DFT results

Within r²SCAN, rhombohedral Mg<sub>2</sub>CoZn<sub>3</sub> in #166 is found to have an E<sub>f</sub> of -0.13 eV/atom.

Within r²SCAN, tetragonal Sr<sub>3</sub>Ga<sub>2</sub>O<sub>6</sub> in #139 is found to have an E<sub>f</sub> of -2.65 eV/atom.